Q: What does r2SCAN give for NaBC (space group P6$_{3}$/mmc) ((0001) biaxial strain, ε = -1.5%) (remark: doubtful)?
A: The mean electronic relative permittivity is 7.690 and the long-wavelength refractive index (mean over directions) is 2.773.